Formula	Space group	Case	Method	Result
NiIr2Zn	I4/mmm	-	DFT (r2SCAN)	volumetric mass density 16.00 g cm⁻³; energy above the lowest-energy combination of other phases 122 meV atom⁻¹; atomisation energy per atom 5.10 eV atom⁻¹; total density of states (TDOS) at EF 0.77 per eV per atom
WMoTe4	Cm	temperature: 600, bands: hse06, carriers: holes, doping: 19	strained cells' stresses (r2SCAN)	longitudinal elastic stiffness given to AMSET 52 GPa
CaCuTiNbO6	R3	-	hybrid DFT (HSE06)	formation energy per atom -2.60 eV atom⁻¹
ZnSb2(101) slab	I41/amd	-	DFT (r2SCAN)	work function Φ 4.70 eV
YCF	C2/m	-	DFT (r2SCAN)	formation energy per atom -2.21 eV atom⁻¹
Ni4GeTe2	R-3m	(0001) surface, no spin	DFT (PBEsol)	work function Φ 4.45 eV
HfSnGeO6(110) slab	P42nm	-	DFT (r2SCAN)	VBM depth below vacuum 7.87 eV
MgTe2	Pbca	-	r2SCAN+rVV10	volumetric mass density 5.24 g cm⁻³; energy above the lowest-energy combination of other phases 24 meV atom⁻¹; atomisation energy per atom 2.97 eV atom⁻¹